Calculated properties

compound  space group  method  result
tetragonal TaSc$_8$  I4/mmm  PET-MAD-S 1.6 (machine-learned potential)  arithmetic mean of the Voigt and Reuss shear moduli 18.55 GPa; VRH Young's modulus 49.36 GPa; C11 83.47 GPa; C12 16.93 GPa; C13 44.78 GPa; C33 56.71 GPa
Ca3ZnN  Pm-3m  PET-MAD-S 1.6 (machine-learned potential)  longitudinal wave speed c$_L$ in a polycrystal 5.383 km s⁻¹; speed of sound (shear waves, polycrystal) 3.130 km s⁻¹; θ$_D$^el 364.6 K